Rh (Fm-3m), Ti_Rh-C_i pair, 108-site supercell; PBEsol on rescaled r2SCAN geometries (remark: not checked against measurements; only an order of magnitude, with no vibrational entropy); log₁₀ K_pair at 100 °C (dilute-limit equilibrium ratio of pair concentration to the product of isolated-solute concentrations, all per host atom) 2.5; log₁₀ K_pair at 400 °C (dilute-limit equilibrium ratio of pair concentration to the product of isolated-solute concentrations, all per host atom) 2.0